Compound, Space group, Method, Enthalpy of formation [eV/atom]
La3RuN4S, "Pnma, orthorhombic", r²SCAN, -1.25
La3Ag3Sc4Ge6O24, "I4122, tetragonal", r²SCAN, -2.56